Cu₅ZnAl [Cmcm]
functional: r2SCAN meta-GGA
ε1 at 633 nm: -17
imaginary permittivity ε″ at 633 nm: 10

Ca₂GeSi [Amm2]
functional: r2SCAN meta-GGA
number of 4s electrons per germanium atom in filled states: 1.6
barycentre of the filled part of the Ge 4s band referenced to the Fermi energy: -8.87 eV
number of 4p electrons per germanium atom in filled states: 3.6
barycentre of the filled part of the Ge 4p band referenced to the Fermi energy: -2.83 eV
number of 3p electrons per silicon atom in filled states: 3.6
barycentre of the filled part of the Si 3p band referenced to the Fermi energy: -2.71 eV